DFT results

| Crystal | Symmetry | Functional | Result |
|---|---|---|---|
| orthorhombic BaMgAl2Si | Imm2, no. 44 | SCAN+rVV10 | DOS within ~0.2 eV of EF 0.259 states/eV per atom |
| monoclinic RbAg2AuS2 | C2/m, no. 12 | mTASK | calculated electronic band gap 3.19 eV |